formula  space group  method  remark  result
W (110) deposited on MoN (10−10)  -  r2SCAN+rVV10  -  ideal work of separation 4.14 J/m²; work of adhesion (capped at twice the metal surface energy) 4.14 J/m²; contact angle (CA) 86.6 °; interfacial distance 1.58 Å
P21/c LaTaO4 (100) with a Fm-3m Ag (110) overlayer  -  r2SCAN+rVV10  -  shortest nearest-neighbor distance across the interface 2.29 Å; interface dipole barrier 0.935 eV
Fd-3m CoCr2O4(111) on P42/mmc PtS(110)  -  r2SCAN+rVV10 with HSE06 band edges  -  VBM of the film relative to the substrate -0.879 eV; CBM of the film relative to the substrate 1.41 eV
R-3m RbNdO2 (0001) deposited on Pmn21 Cu2CdSiSe4 (110)  -  r2SCAN+rVV10 with HSE06 band edges  4f levels left out  VBM of the film relative to the substrate 1.25 eV; CBM of the film relative to the substrate 4.46 eV
P-3m1 Ta2C(0001) on Cmc21 Si2N2O(110)  -  r2SCAN+rVV10 with HSE06 band edges  this method failed a lab check: a barrier's change between two metals on one substrate  Schottky barrier height for electrons 3.01 eV; Schottky barrier height for holes 3.64 eV
Ia-3 Mg3P2 (100) deposited on I-42m Cu2CdSiTe4 (001)  -  r2SCAN+rVV10 with HSE06 band edges  -  VBM of the film relative to the substrate -0.713 eV; CBM of the film relative to the substrate 0.379 eV
P63/mmc MoTe2 (0001) deposited on Fm-3m Rb2SnCl6 (111)  -  r2SCAN+rVV10 with HSE06 band edges  -  VBM of the film relative to the substrate 2.71 eV; CBM of the film relative to the substrate 0.139 eV
I41/amd CaCrO4 (101) with a R3m BaTiO3 (11-20) overlayer, lattice match 2  -  r2SCAN+rVV10  -  ideal work of separation 1.02 J/m²; shortest nearest-neighbor distance across the interface 2.10 Å; interface dipole barrier -0.819 eV
Al2Hf5N3  R-3m  DFT (r2SCAN)  -  shear modulus G 131 GPa; Young's modulus of elasticity 317 GPa
Fdd2 TiP2S6 (100) with a Fm-3m ScSe (100) overlayer  -  r2SCAN+rVV10  -  shortest nearest-neighbor distance across the interface 2.45 Å; interface dipole barrier -2.00 eV
R-3 MgPSe3 (0001) with a Cmc21 WP2 (021) overlayer  -  r2SCAN+rVV10  -  shortest nearest-neighbor distance across the interface 3.35 Å; interface dipole barrier 0.276 eV
monoclinic Ba2Cu2O3  C2/m  hybrid DFT (HSE06)  -  calculated band gap 3.5 eV
Cmcm BaCu4S3 (011) with a R32 Ni3S2 (21-31) overlayer  -  r2SCAN+rVV10  this method failed a lab check: work of separation  ideal work of separation 0.956 J/m²
rhombohedral TiNb2C2  R-3m  DFT (r2SCAN)  -  mean atomic volume 13 Å³ per atom
Ru (0001) deposited on LiF (001)  -  r2SCAN+rVV10 with HSE06 band edges  -  Schottky barrier height for electrons 6.69 eV
R3m Sb2TeSe2 (0001) with a Cmcm TaB (111) overlayer  -  r2SCAN+rVV10  this method failed a lab check: work of separation  ideal work of separation 1.53 J/m²
Pnnm InS (010) with a Fm-3m PbSe (110) overlayer  -  r2SCAN+rVV10  -  ideal work of separation 0.714 J/m²; shortest nearest-neighbor distance across the interface 2.77 Å; interface dipole barrier -1.27 eV
C2/m In2Ge2O7(010) on I-42d CuGaS2(101)  -  r2SCAN+rVV10 with HSE06 band edges  -  VBM of the film relative to the substrate -2.42 eV; CBM of the film relative to the substrate -0.727 eV
Cu (111) deposited on MgGa2O4 (001)  -  r2SCAN+rVV10  -  interfacial distance 2.36 Å
Fm-3m NaI (100) with an I4/mcm W2B (101) overlayer  -  r2SCAN+rVV10  -  shortest nearest-neighbor distance across the interface 2.77 Å; interface dipole barrier 1.38 eV
Al3W on amorphous HfO2  -  DFT (r2SCAN)  a learned potential made the glass; this method failed a lab check: effective work function on HfO₂  metal gate effective work function 3.45 eV
F-43m CdTe (110) with a Pm-3m SrTiO3 (110) overlayer  -  r2SCAN+rVV10  -  ideal work of separation 0.323 J/m²; shortest nearest-neighbor distance across the interface 2.27 Å; interface dipole barrier -0.216 eV
Immm Ti3B4(001) on P4/mmm CoPt(100)  -  r2SCAN+rVV10  -  ideal work of separation 4.59 J/m²; shortest nearest-neighbor distance across the interface 2.25 Å; contact potential difference (CPD) -0.912 eV
Im-3m W (110) with a Pm-3n Cr3Si (110) overlayer  -  r2SCAN+rVV10  -  ideal work of separation 6.54 J/m²; shortest nearest-neighbor distance across the interface 2.41 Å; contact potential difference (CPD) -0.764 eV